Computed values

DFT-HSE06 predicts that a (010) slab of Zn2Hg3Se2Te3 [Cm, monoclinic] (4.3 Å film) has an electron affinity of 3.40 eV.

DFT (LDA) predicts that InAl2Sb3 [Cmc21, orthorhombic] has a calculated band gap of 0.63 eV.

DFT-r2SCAN gives BaSrHfS4 [Cmmm] (remark: doubtful) a hole mass (harmonic mean over directions) of 0.877 m_e.

DFT-r2SCAN gives a (010) slab of NiPdCo4 [Amm2, orthorhombic] (3.8 Å film) a net magnetic moment of 1.55 μB/atom.